DFT results

Crystal  Method  Remark  Result
Al4C3(0001) (R-3m) with a HoAs(100) (Fm-3m) overlayer  r2SCAN+rVV10  this method failed a lab check: work of separation  interface separation energy 0.82 J m-2
InxGa1−xAs (x = 0.8125)/InAs1−xSbx (x = 0.375) heterojunction on a (001) InAs substrate  HSE06 + spin-orbit coupling  a layer has next to no gap  CBO (InAs0.625Sb0.375 relative to In0.8125Ga0.1875As) 0.133 eV; VBO (In0.8125Ga0.1875As relative to InAs0.625Sb0.375) -0.373 eV; calculated band gap of In0.8125Ga0.1875As 0.262 eV; calculated band gap of InAs0.625Sb0.375 0.022 eV
β-Al0.25Ga1.75O3/β-Al0.75In0.25GaO3 on β-Al0.75In0.25GaO3(001)  a dielectric-dependent hybrid + spin-orbit coupling  -  CBO (β-Al0.75In0.25GaO3 relative to β-Al0.25Ga1.75O3) 0.255 eV; calculated band gap of β-Al0.25Ga1.75O3 5.229 eV; calculated band gap of β-Al0.75In0.25GaO3 5.496 eV
Co2Si(001) (Pnma) with a Hf3Al3C5(0001) (P6_3/mmc) overlayer  r2SCAN+rVV10  -  interface separation energy 3.36 J m-2; shortest distance across the interface 2.22 angstrom; ΔΦ (Hf3Al3C5 relative to Co2Si) -1.86 eV
Fm-3m HfO2(111) on Pn-3m SiC2N4(111)  r2SCAN+rVV10  -  shortest distance across the interface 1.63 angstrom
Ir3Ni on amorphous HfSiO4  DFT (r2SCAN)  a learned potential made the glass  vacuum work function of the electrode cleaved from the insulator 4.909 eV; unrelaxed work of adhesion 1.069 J m-2
AuPt deposited on amorphous HfSiO4  DFT (r2SCAN)  a learned potential made the glass  vacuum work function of the electrode cleaved from the insulator 5.233 eV; unrelaxed work of adhesion 0.457 J m-2
InAlAs2(110) covered by Cd  r2SCAN with HSE06 band edges  this method failed a lab check: a barrier's change between two contacts on one III–V crystal; this method failed a lab check: a barrier's change between two nitrides or other such compounds on Si or Ge  Schottky barrier height for electrons 0.74 eV; Schottky barrier height for holes 0.62 eV
AgInTe2(110) (I-42d)/CdZnTe2(112) (P-4m2) [zincblende (110)] heterojunction, fit 2  r2SCAN+rVV10 with dielectric-dependent hybrid r2SCAN band edges  not checked against measurements  VBO (AgInTe2 relative to CdZnTe2) 0.28 eV; CBO (AgInTe2 relative to CdZnTe2) -0.61 eV
Hf3Re on amorphous Al2O3  DFT (r2SCAN)  a learned potential made the glass; this method failed a lab check: effective work function on HfO₂  gate electrode EWF 3.645 eV
P-4m2 AlInAs2(112) [zincblende (110)] on F-43m InSb(110)  r2SCAN+rVV10 with HSE06 band edges  -  VBO (AlInAs2 relative to InSb) -0.40 eV; CBO (AlInAs2 relative to InSb) 0.91 eV
Cmcm HfGe2(010) on Cmcm Sr3Sn2O7(100)  r2SCAN+rVV10 with HSE06 band edges  this method failed a lab check: a barrier's change between two metals on one substrate  Schottky barrier height for electrons 0.27 eV; Schottky barrier height for holes 3.86 eV
β-Ga2O3(001) covered by MoNi3  DFT (r2SCAN)  -  energy per unit interface area 2.20 J m-2
Cu(001) on GaPO4(01−12) (berlinite structure)  r2SCAN+rVV10  this method failed a lab check: a work of adhesion's change between two substrates  work of interfacial separation per unit area 0.89 J m-2; work of adhesion (capped at twice the metal surface energy) 0.89 J m-2; contact angle θ 124 °
BaNb2O6(010) (C222_1) with a TmMg(110) (Pm-3m) overlayer  r2SCAN+rVV10  this method failed a lab check: work of separation  interface separation energy 2.33 J m-2
Ge(001) covered by NiGe  DFT (r2SCAN)  -  energy per unit interface area 1.13 J m-2
BaMg2P2(10-11) (P-3m1) with a Pd7Se4(010) (P2_12_12) overlayer  r2SCAN+rVV10  -  shortest distance across the interface 2.32 angstrom; interfacial dipole energy 1.34 eV
crystalline W3Lu on amorphous Al2O3  DFT (r2SCAN)  a learned potential made the glass  vacuum work function of the electrode cleaved from the insulator 3.809 eV; unrelaxed work of adhesion 3.506 J m-2
Cu3Au(111) on Nb2O5(110) (B-type pentoxide structure)  r2SCAN+rVV10  -  equilibrium interface separation deq 2.12 angstrom
crystalline MoC deposited on amorphous HfSiO4, with 2 O/nm² at the interface  DFT (r2SCAN)  a learned potential made the glass  vacuum work function of the electrode cleaved from the insulator 5.057 eV; unrelaxed work of adhesion 1.657 J m-2
TiV deposited on amorphous Al2O3  DFT (r2SCAN)  a learned potential made the glass  vacuum work function of the electrode cleaved from the insulator 3.632 eV; unrelaxed work of adhesion 3.678 J m-2
CuTe(001) (Pmmn) with an YAg(111) (Pm-3m) overlayer  r2SCAN+rVV10  -  interface separation energy 2.36 J m-2; shortest distance across the interface 2.93 angstrom; ΔΦ (YAg relative to CuTe) -2.02 eV
P4/mmm MnIr(112) on Pa-3 PdSb2(110)  r2SCAN+rVV10  -  interface separation energy 3.50 J m-2; shortest distance across the interface 2.64 angstrom; ΔΦ (MnIr relative to PdSb2) -0.20 eV
InAs(110) covered by PdCu3  r2SCAN with HSE06 band edges  this method failed its lab check  Schottky barrier height for electrons -0.43 eV; Schottky barrier height for holes 0.68 eV
amorphous Hf0.6Sc0.4O1.8/1L-WSe2 heterojunction  r2SCAN with hybrid band edges  a learned potential made the glass; this method failed its lab check  conduction-band offset ΔEc (Hf0.6Sc0.4O1.8 relative to WSe2) 1.854 eV; valence-band offset ΔEv (hole barrier) 2.458 eV
RbH(100) (Fm-3m)/BaHCl(001) (P4/nmm) heterojunction  r2SCAN+rVV10 with HSE06 band edges  -  VBO (RbH relative to BaHCl) 0.76 eV; CBO (RbH relative to BaHCl) 0.22 eV
amorphous La0.6B0.4O1.5/GaN heterojunction  r2SCAN with hybrid band edges  a learned potential made the glass; this method failed a lab check: barrier for electrons  conduction-band offset ΔEc (La0.6B0.4O1.5 relative to GaN) 2.377 eV
Sb2S3(100) (Pnma) with a La2Zr2O7(110) (Fd-3m) overlayer  r2SCAN+rVV10  -  interface separation energy 0.61 J m-2; shortest distance across the interface 2.10 angstrom; interfacial dipole energy -0.93 eV
Cmcm TiSi2(001) on I-42d AgAlSe2(110)  r2SCAN+rVV10  this method failed a lab check: work of separation  interface separation energy 0.88 J m-2
Rh on AlGaN2(10-10)  DFT (r2SCAN)  -  energy per unit interface area 2.13 J m-2
MoP(10-10) (P-6m2) with an Au(100) (Fm-3m) overlayer  r2SCAN+rVV10  -  interface separation energy 1.94 J m-2; shortest distance across the interface 2.33 angstrom; ΔΦ (Au relative to MoP) -0.20 eV
Te in Cu at 800 K  DFT (r2SCAN)  -  Gibbs free energy of grain boundary segregation -0.929 eV; strongest segregation energy -1.244 eV; ΔV per solute atom 13.357 Å3